Simulation summary

RPBE on r²SCAN geometries gives an Y-on-Si substitution in Ni$_3$Si (nickel silicide) (Pm-3m) (remark: not checked against measurements) an Y impurity formation energy, referenced to bulk Y and bulk Si of 1.87 eV.